Calculations on HI* dissociation into H* and I* on CO-covered Ir(111) (CO coverage 7.8 nm⁻²) (1.03 nm² cell) with harmonic transition-state theory on r²SCAN+rVV10//rev-vdW-DF2 (remark: the same calculation in rev-vdW-DF2 missed its lab check on clean surfaces' barriers; the layer rearranges into a higher form than its reference, and a lower one may exist; the saddle is mainly another motion than the bond's breaking) yield a log10 of the reverse rate constant in s⁻¹ at 300 °C, per site at unit coverages of -2.6.
Calculations on the splitting of surface-bound Si2H6 into adsorbed SiH3SiH2 and one hydrogen adatom on the silicon-terminated (112) face of tetragonal MoSi2 precovered with 16.9 fluorine atoms per square nanometer (1.24 nm² cell) with harmonic transition-state theory on r²SCAN+rVV10//rev-vdW-DF2 (remark: the same calculation in rev-vdW-DF2 missed its lab check on clean surfaces' barriers; the surface itself rearranges; the layer rearranges into a higher form than its reference, and a lower one may exist; the layer has a lower arrangement that the search missed; may include a further rebuilding of the surface) yield a log10 of the reverse rate constant in s⁻¹ at 300 °C, per site at unit coverages of 7.2.